Computed values

[DFT (r2SCAN)] BaCaPBr (#160): ΔEf = -1.84 eV per atom
[DFT (r2SCAN)] Ba2AuCu (Fm-3m): ΔEf = -0.32 eV per atom
[DFT (r2SCAN)] In2GaAlP4 (#82): ΔEf = -0.50 eV per atom
[DFT-PBEsol] Ta3Nb5Au2 (Amm2): ΔEf = -0.07 eV per atom
[MS-PBEl] RbCd4P2As (#166): ΔEf = -0.20 eV per atom
[optB88-vdW] Ta3CuAl2 (#6) (remark: doubtful: it includes the strain energy of another functional's geometry): ΔEf = -0.02 eV per atom
[DFT (r2SCAN)] MgSn2WO6 (#146) (remark: doubtful): ΔEf = -2.00 eV per atom
[hybrid DFT (HSE06)] YGe2NbO8 (#82): ΔEf = -2.48 eV per atom
[r2SCAN+D3(BJ)-ATM] Mg2SnGeO6 (#12) (remark: doubtful: it includes the strain energy of another functional's geometry): ΔEf = -2.22 eV per atom
[hybrid DFT (HSE06)] In2B2P3Sb (#160) (remark: doubtful: it includes the strain energy of another functional's geometry): ΔEf = 0.08 eV per atom
[PET-OMAD-S (machine-learned potential)] Y3CuZn2Al3 (#189): ΔEf = -0.49 eV per atom
[DFT-PBEsol] BeZn2S3 (#160): ΔEf = -0.87 eV per atom
[DFT-PBEsol] GaAl2P3 (#44): ΔEf = -0.51 eV per atom
[SOGGA] Ca2Mn3As2O2 (#119): ΔEf = -1.33 eV per atom
[hybrid DFT (HSE06)] CdAl3N (#221): ΔEf = 0.19 eV per atom
[DFT-PBEsol] GaGeBi (#166): ΔEf = 0.14 eV per atom